Relaxed structures from a DFT study of Mn on Ga's site at the perfect basal screw dislocation in GaN (P63mc)

They can include metastable forms and reference structures, such as a clean host or a free molecule. Learned potentials proposed many of the starting structures, and made any amorphous part.

The defect in the dipole's cell (Ga287MnN288, charge +1, net moment 3 μB), relaxed in r2SCAN:
576
Lattice="16.6421 -15.5336 1.5917 16.5744 15.5336 -1.592 0 0 12.7345" pbc="T T T"
N 23.274 7.406 -0.698
Ga 10.365 8.084 -0.627
N 12.207 7.453 -0.474
Ga 21.433 8.083 -0.514
N 21.44 10.033 -0.495
Ga 12.211 10.67 -0.49
N 21.416 4.867 -0.393
Ga 12.219 5.501 -0.414
N 17.738 7.458 -0.404
Ga 15.897 8.092 -0.397
N 15.9 10.042 -0.403
Ga 17.739 10.68 -0.397
N 15.904 4.864 -0.308
Ga 17.736 5.509 -0.315
N 17.735 12.63 -0.325
Ga 15.897 13.265 -0.302
N 12.204 2.263 -0.179
Ga 21.368 2.919 -0.208
N 17.718 2.273 -0.122
Ga 15.886 2.915 -0.137
N 15.924 -0.319 0.143
Ga 17.749 0.326 0.124
N 21.436 -0.323 0.223
Ga 12.238 0.318 0.184
N 3.86 2.274 0.207
Ga 29.741 2.915 0.183
N 17.765 -2.904 0.33
Ga 15.925 -2.269 0.304
Ga 23.236 0.343 0.324
N 25.97 2.258 0.31
N 12.243 -2.92 0.392
Ga 21.454 -2.277 0.43
N 10.428 -0.325 0.379
Ga 10.411 -2.268 0.533
N 10.402 -5.507 0.65
N 23.295 -2.894 0.636
Ga 7.61 2.904 0.563
N 7.613 4.854 0.612
Ga 26.049 5.497 0.627
Ga 23.306 -4.853 0.66
N 27.012 -5.494 0.937
Ga 6.701 -4.849 0.937
Ga 24.2 8.077 0.879
N 6.691 -2.897 0.964
Ga 24.189 2.9 1.043
N 24.219 4.844 0.988
Ga 9.444 5.49 0.966
N 9.431 7.445 0.951
Ga 27.021 -2.268 1.055
N 20.502 7.458 1.094
Ga 13.135 8.087 1.125
N 13.138 10.037 1.107
Ga 20.506 10.677 1.113
N 28.852 -2.913 1.197
Ga 4.855 -2.271 1.174
N 27.031 -0.317 1.199
N 9.393 2.249 1.246
N 13.147 4.86 1.202
Ga 20.492 5.513 1.203
N 14.976 7.454 1.195
Ga 18.66 8.096 1.18
N 18.665 10.044 1.186
Ga 14.977 10.675 1.191
Ga 6.644 0.351 1.317
N 18.66 4.87 1.283
Ga 14.981 5.503 1.27
N 14.975 12.625 1.274
Ga 18.66 13.266 1.275
N 4.838 -0.321 1.389
N 32.534 -0.318 1.447
Ga 28.848 0.318 1.4
N 20.45 2.269 1.418
Ga 13.133 2.913 1.404
Ga 1.149 0.327 1.476
N 14.967 2.27 1.471
Ga 18.63 2.921 1.453
N 14.993 -13.264 1.714
Ga 18.68 -12.612 1.749
N 18.677 -0.319 1.742
Ga 14.996 0.321 1.718
N 13.172 -0.323 1.792
Ga 20.495 0.333 1.766
N 28.799 2.264 1.759
Ga 4.795 2.926 1.839
N 18.698 -10.662 1.91
Ga 15.018 -10.03 1.916
N 15.006 -2.909 1.911
Ga 18.685 -2.27 1.916
Ga 26.978 2.914 1.925
N 13.179 -10.675 1.979
Ga 20.535 -10.021 1.999
N 15.007 -8.081 1.991
Ga 18.694 -7.44 2.009
N 18.695 -5.489 2.002
Ga 15.007 -4.858 1.995
N 20.525 -2.903 2.02
Ga 13.167 -2.272 1.957
N 24.288 -0.313 2.031
Ga 9.444 0.32 1.962
N 6.59 2.242 2.025
N 20.533 -8.072 2.096
Ga 13.169 -7.444 2.058
N 13.169 -5.498 2.075
Ga 20.535 -4.858 2.077
N 9.463 -8.093 2.23
N 9.462 -2.91 2.166
Ga 24.246 -2.263 2.237
N 26.995 4.851 2.171
Ga 6.663 5.489 2.194
Ga 24.236 -7.45 2.303
N 24.242 -5.492 2.272
Ga 9.47 -4.859 2.256
N 7.632 -5.504 2.504
Ga 26.08 -4.859 2.517
Ga 7.64 -2.256 2.546
N 23.268 7.44 2.496
N 26.07 -2.904 2.604
N 10.389 4.852 2.599
Ga 23.265 5.491 2.591
Ga 10.366 8.082 2.557
N 12.207 7.451 2.71
Ga 21.43 8.093 2.671
N 21.436 10.042 2.689
Ga 12.212 10.666 2.694
N 3.923 -2.905 2.764
Ga 29.781 -2.273 2.815
N 7.686 -0.314 2.756
Ga 26.053 0.316 2.804
N 23.188 2.236 2.767
Ga 10.378 2.908 2.837
N 21.429 4.872 2.788
Ga 12.22 5.5 2.77
N 17.74 7.457 2.78
Ga 15.898 8.091 2.787
N 15.901 10.041 2.781
Ga 17.74 10.68 2.787
N 15.905 4.864 2.877
Ga 17.737 5.509 2.87
N 17.736 12.63 2.859
Ga 15.898 13.264 2.882
N 2.077 -0.317 3.042
N 29.782 -0.322 2.974
Ga 3.902 0.339 3.029
N 12.205 2.263 3.007
Ga 15.888 2.915 3.05
Ga 21.391 2.924 2.96
Ga 31.61 0.321 3.057
N 17.72 2.273 3.068
N 17.755 -13.26 3.316
Ga 15.926 -12.619 3.322
N 15.923 -0.319 3.328
Ga 17.749 0.326 3.309
N 21.443 -0.321 3.402
Ga 12.238 0.318 3.369
N 3.86 2.274 3.39
Ga 29.745 2.913 3.361
N 15.938 -10.67 3.493
Ga 17.775 -10.026 3.507
N 17.765 -2.904 3.515
Ga 15.925 -2.268 3.488
Ga 23.248 0.342 3.477
N 25.999 2.248 3.514
N 21.463 -10.656 3.592
Ga 12.255 -10.031 3.595
N 17.77 -8.076 3.593
Ga 15.931 -7.442 3.583
N 15.931 -5.493 3.588
Ga 17.77 -4.855 3.586
N 12.244 -2.918 3.576
Ga 21.457 -2.275 3.611
N 10.428 -0.324 3.563
N 12.238 -8.084 3.656
Ga 21.465 -7.443 3.703
N 21.468 -5.489 3.684
Ga 12.243 -4.863 3.672
Ga 10.411 -2.268 3.716
Ga 7.61 2.904 3.747
Ga 10.4 -7.447 3.808
N 10.403 -5.499 3.835
Ga 23.307 -4.852 3.842
N 23.297 -2.893 3.817
N 7.613 4.855 3.796
Ga 26.054 5.496 3.805
N 23.302 -8.089 3.873
N 27.013 -5.497 4.121
Ga 6.7 -4.85 4.12
N 6.691 -2.897 4.147
N 9.431 7.446 4.136
Ga 24.203 8.089 4.064
Ga 27.023 -2.274 4.235
Ga 24.225 2.907 4.207
N 24.225 4.851 4.168
Ga 9.444 5.491 4.15
N 20.502 7.459 4.279
Ga 13.136 8.086 4.309
N 13.139 10.036 4.292
Ga 20.505 10.68 4.298
N 28.854 -2.918 4.381
Ga 4.855 -2.272 4.357
N 27.039 -0.325 4.379
N 9.393 2.249 4.43
N 13.149 4.86 4.387
Ga 20.499 5.513 4.382
N 14.977 7.453 4.38
Ga 18.661 8.095 4.365
N 18.665 10.044 4.371
Ga 14.978 10.673 4.374
Ga 6.644 0.351 4.5
N 18.667 4.87 4.467
Ga 14.983 5.503 4.456
N 14.976 12.624 4.458
Ga 18.66 13.267 4.459
N 4.837 -0.321 4.572
N 32.536 -0.319 4.631
Ga 28.854 0.314 4.581
N 20.473 2.274 4.599
Ga 13.136 2.913 4.59
Ga 18.646 2.921 4.633
Ga 1.15 0.327 4.66
N 14.972 2.271 4.659
N 14.999 -13.264 4.898
Ga 18.68 -12.612 4.931
N 18.684 -0.317 4.924
Ga 14.998 0.322 4.903
Ga 20.504 0.336 4.944
N 28.817 2.259 4.945
N 13.174 -0.322 4.976
Ga 4.794 2.926 5.022
N 18.698 -10.662 5.093
Ga 15.018 -10.03 5.098
N 15.007 -2.909 5.096
Ga 13.168 -2.27 5.141
Ga 18.688 -2.268 5.098
Ga 9.444 0.32 5.146
Ga 27.001 2.912 5.097
N 13.181 -10.676 5.16
Ga 20.535 -10.021 5.182
N 15.008 -8.081 5.174
Ga 13.17 -7.445 5.24
Ga 18.694 -7.439 5.192
N 18.696 -5.488 5.186
Ga 15.008 -4.858 5.179
N 20.528 -2.902 5.203
N 24.294 -0.311 5.213
N 6.589 2.242 5.208
N 20.534 -8.071 5.28
N 13.17 -5.498 5.258
Ga 20.536 -4.856 5.26
N 9.465 -8.09 5.413
Ga 9.472 -4.853 5.441
N 9.462 -2.906 5.35
Ga 24.248 -2.262 5.415
N 27.002 4.851 5.351
Ga 6.663 5.49 5.377
Ga 24.235 -7.449 5.486
N 24.241 -5.49 5.456
N 7.634 -5.494 5.691
Ga 26.08 -4.861 5.699
Ga 7.639 -2.256 5.729
N 23.271 7.444 5.68
Ga 10.365 8.084 5.741
N 26.071 -2.906 5.785
N 10.389 4.853 5.783
Ga 23.272 5.497 5.764
N 3.923 -2.903 5.949
N 7.686 -0.313 5.94
N 12.207 7.453 5.894
Ga 21.432 8.094 5.854
N 21.437 10.043 5.873
Ga 12.212 10.666 5.877
Ga 29.782 -2.276 5.998
Ga 26.059 0.314 5.968
N 23.202 2.238 5.967
Ga 10.377 2.909 6.02
N 21.437 4.876 5.973
Ga 12.22 5.501 5.954
N 17.741 7.456 5.965
Ga 15.899 8.091 5.971
N 15.902 10.041 5.966
Ga 17.74 10.68 5.971
N 17.736 12.63 6.044
Ga 21.409 2.93 6.145
N 15.91 4.864 6.061
Ga 17.744 5.507 6.054
Ga 15.898 13.264 6.066
N 2.077 -0.317 6.227
N 29.785 -0.325 6.159
Ga 3.902 0.339 6.213
Ga 31.613 0.319 6.241
N 12.204 2.263 6.189
Ga 15.899 2.914 6.235
N 17.74 2.274 6.255
N 17.757 -13.26 6.5
Ga 15.928 -12.619 6.505
N 15.93 -0.317 6.512
Ga 17.758 0.326 6.493
Ga 29.755 2.911 6.544
N 21.446 -0.319 6.584
Ga 12.238 0.318 6.552
N 3.86 2.274 6.574
N 15.939 -10.67 6.676
Ga 17.776 -10.025 6.69
N 17.768 -2.902 6.699
Ga 15.927 -2.267 6.672
N 10.428 -0.324 6.747
Ga 23.249 0.345 6.653
N 26.021 2.248 6.691
N 21.463 -10.656 6.775
Ga 12.261 -10.03 6.776
N 12.241 -8.083 6.839
N 17.771 -8.075 6.777
Ga 15.932 -7.442 6.766
N 15.932 -5.492 6.772
Ga 17.771 -4.853 6.769
N 12.244 -2.917 6.759
Ga 21.458 -2.273 6.792
Ga 21.465 -7.441 6.887
N 21.469 -5.485 6.869
Ga 12.244 -4.862 6.856
Ga 10.411 -2.267 6.901
Ga 7.609 2.905 6.93
Ga 10.403 -7.445 6.988
N 10.404 -5.498 7.019
Ga 23.308 -4.848 7.025
N 23.3 -2.886 7.001
N 7.613 4.855 6.979
Ga 26.068 5.503 6.98
N 23.302 -8.087 7.057
Ga 24.205 8.085 7.249
N 27.012 -5.494 7.306
Ga 6.701 -4.848 7.305
N 6.691 -2.895 7.332
N 24.237 4.861 7.345
Ga 9.443 5.492 7.333
N 9.43 7.447 7.319
Ga 27.023 -2.279 7.412
Ga 24.276 2.933 7.356
Ga 4.855 -2.271 7.542
N 20.505 7.458 7.463
Ga 13.135 8.088 7.493
Ga 18.662 8.095 7.548
N 13.137 10.039 7.477
Ga 20.506 10.679 7.482
N 28.853 -2.917 7.564
N 27.036 -0.326 7.553
N 9.392 2.249 7.613
N 13.148 4.861 7.569
Ga 14.982 5.503 7.637
Ga 20.504 5.513 7.564
N 14.976 7.454 7.562
N 18.666 10.044 7.554
Ga 14.977 10.674 7.558
N 14.974 12.625 7.643
Ga 18.66 13.267 7.643
Ga 6.644 0.351 7.684
N 18.675 4.867 7.653
N 4.837 -0.32 7.756
N 32.535 -0.319 7.817
Ga 1.15 0.327 7.844
Ga 28.855 0.309 7.762
N 14.97 2.27 7.836
N 20.515 2.276 7.801
Ga 13.135 2.913 7.77
Ga 18.663 2.918 7.824
N 15.005 -13.266 8.083
Ga 18.68 -12.612 8.116
N 18.694 -0.313 8.111
Ga 14.998 0.322 8.085
Ga 20.518 0.334 8.133
N 28.824 2.255 8.13
N 13.175 -0.322 8.159
Ga 4.794 2.926 8.206
N 13.184 -10.677 8.344
N 18.698 -10.662 8.277
Ga 15.021 -10.03 8.282
N 15.007 -2.909 8.278
Ga 13.168 -2.271 8.325
Ga 18.69 -2.266 8.283
Ga 9.444 0.321 8.329
Ga 27.02 2.91 8.265
Ga 20.535 -10.021 8.366
N 15.008 -8.081 8.358
Ga 13.171 -7.444 8.423
Ga 18.695 -7.438 8.376
N 13.17 -5.498 8.442
N 18.698 -5.486 8.369
Ga 15.008 -4.857 8.362
Ga 20.537 -4.854 8.444
N 20.532 -2.896 8.388
N 24.271 -0.283 8.415
N 6.589 2.242 8.392
N 20.534 -8.07 8.464
N 9.462 -2.909 8.534
N 27.009 4.843 8.529
N 9.469 -8.089 8.596
N 24.241 -5.487 8.639
Ga 9.472 -4.856 8.625
Ga 24.241 -2.256 8.6
Ga 6.663 5.491 8.561
Ga 24.236 -7.447 8.67
N 7.634 -5.499 8.876
Ga 26.078 -4.854 8.884
Ga 7.64 -2.256 8.913
Ga 23.275 5.476 8.941
N 23.274 7.424 8.867
Ga 10.365 8.085 8.924
N 26.066 -2.893 8.968
N 10.389 4.853 8.966
Ga 21.433 8.088 9.039
N 3.923 -2.904 9.133
N 7.686 -0.313 9.124
Ga 26.046 0.294 9.129
Ga 12.219 5.501 9.136
N 12.206 7.453 9.077
N 17.739 7.457 9.146
N 15.901 10.042 9.149
N 21.439 10.038 9.056
Ga 12.208 10.672 9.061
Ga 29.78 -2.275 9.183
N 23.285 2.304 9.246
Ga 10.377 2.909 9.203
N 15.907 4.865 9.243
N 21.441 4.874 9.163
Ga 17.739 5.508 9.234
Ga 15.898 8.092 9.154
Ga 17.74 10.68 9.154
N 17.735 12.63 9.227
Ga 15.897 13.265 9.25
N 29.779 -0.323 9.345
N 2.077 -0.317 9.411
Ga 3.902 0.339 9.397
Ga 31.609 0.32 9.425
N 12.204 2.263 9.371
N 17.727 2.273 9.426
Ga 15.891 2.915 9.412
Ga 21.404 2.941 9.371
N 17.757 -13.26 9.686
Ga 15.929 -12.619 9.692
N 15.928 -0.318 9.694
Ga 12.238 0.318 9.735
Ga 17.754 0.327 9.674
Ga 29.751 2.915 9.733
N 21.461 -0.305 9.779
N 3.86 2.274 9.758
N 15.939 -10.67 9.861
Ga 17.776 -10.025 9.874
Ga 15.932 -7.441 9.95
N 12.244 -2.919 9.943
N 17.767 -2.902 9.881
Ga 15.927 -2.268 9.855
N 10.428 -0.324 9.93
Ga 23.276 0.307 9.925
N 25.964 2.301 9.858
N 21.463 -10.656 9.959
Ga 12.27 -10.03 9.959
N 12.241 -8.085 10.024
N 17.771 -8.075 9.96
N 15.932 -5.492 9.955
Ga 12.244 -4.864 10.039
Ga 17.771 -4.854 9.952
Ga 21.458 -2.271 9.981
Ga 21.465 -7.441 10.07
N 21.47 -5.485 10.052
Ga 10.411 -2.267 10.084
Ga 7.61 2.905 10.113
N 23.302 -8.087 10.24
Ga 10.402 -7.45 10.174
N 10.403 -5.504 10.205
Ga 23.307 -4.848 10.21
N 23.299 -2.884 10.186
N 7.613 4.855 10.163
Ga 26.077 5.475 10.156
Ga 24.203 8.081 10.433
N 27.01 -5.492 10.488
Ga 6.701 -4.849 10.489
N 6.691 -2.897 10.516
N 24.23 4.745 10.524
Ga 9.444 5.492 10.517
N 9.431 7.447 10.502
Ga 27.015 -2.26 10.599
Mn 24.292 2.849 10.643
N 20.5 7.458 10.644
N 28.845 -2.907 10.748
Ga 4.855 -2.271 10.725
N 27.015 -0.292 10.735
N 14.975 7.455 10.745
Ga 13.134 8.089 10.675
Ga 18.659 8.096 10.731
N 13.136 10.04 10.657
N 18.666 10.044 10.737
Ga 14.976 10.676 10.741
Ga 20.507 10.676 10.665
N 9.393 2.249 10.797
N 13.147 4.861 10.752
N 18.663 4.871 10.833
Ga 14.981 5.504 10.82
Ga 20.493 5.516 10.752
N 14.972 12.627 10.825
Ga 18.66 13.266 10.826
N 4.838 -0.321 10.94
Ga 28.844 0.319 10.945
Ga 6.644 0.351 10.868
N 32.534 -0.318 11
Ga 1.149 0.327 11.028
N 14.968 2.27 11.018
N 20.457 2.272 10.963
Ga 13.134 2.913 10.953
Ga 18.632 2.922 11.001
N 15.001 -13.265 11.269
Ga 18.68 -12.612 11.3
N 13.174 -0.323 11.342
N 18.683 -0.317 11.292
Ga 14.997 0.322 11.267
Ga 20.501 0.336 11.319
N 28.793 2.266 11.307
Ga 4.795 2.926 11.39
N 13.183 -10.675 11.531
N 18.698 -10.662 11.461
Ga 15.022 -10.029 11.467
Ga 20.535 -10.021 11.549
N 15.008 -8.081 11.541
Ga 15.008 -4.858 11.545
N 15.006 -2.909 11.461
Ga 13.168 -2.272 11.508
Ga 18.687 -2.269 11.467
Ga 9.444 0.32 11.513
Ga 26.991 2.934 11.494
N 20.534 -8.071 11.647
Ga 13.171 -7.444 11.608
Ga 18.694 -7.439 11.56
N 13.17 -5.499 11.625
N 18.696 -5.488 11.553
Ga 20.536 -4.856 11.627
N 20.528 -2.9 11.569
N 24.284 -0.31 11.607
N 6.59 2.242 11.576
N 9.462 -2.909 11.718
N 26.999 4.863 11.725
Ga 6.663 5.49 11.744
N 9.459 -8.114 11.779
N 24.242 -5.487 11.823
Ga 9.471 -4.856 11.808
Ga 24.245 -2.268 11.794
Ga 24.236 -7.447 11.854
N 7.634 -5.503 12.058
Ga 26.081 -4.855 12.068
Ga 7.64 -2.255 12.097
N 10.389 4.853 12.149
N 26.072 -2.895 12.153
Ga 23.252 5.453 12.151
N 3.923 -2.906 12.317
N 7.686 -0.313 12.308
N 23.151 2.241 12.322
Ga 29.778 -2.271 12.366
Ga 26.05 0.321 12.359
Ga 10.378 2.909 12.386
N 29.774 -0.318 12.523
N 2.077 -0.317 12.594
Ga 3.902 0.339 12.58
Ga 31.606 0.321 12.607
N 17.756 -13.26 12.869
Ga 15.928 -12.619 12.876
N 15.938 -10.67 13.046
N 21.463 -10.656 13.143
Ga 12.264 -10.025 13.147
Ga 17.776 -10.025 13.059
N 17.77 -8.076 13.144
Ga 15.932 -7.442 13.134
N 15.931 -5.493 13.139
Ga 17.77 -4.855 13.136
N 12.24 -8.082 13.206
N 21.468 -5.488 13.235
Ga 12.242 -4.866 13.223
Ga 21.464 -7.443 13.254
N 23.302 -8.088 13.424
Ga 10.399 -7.455 13.359
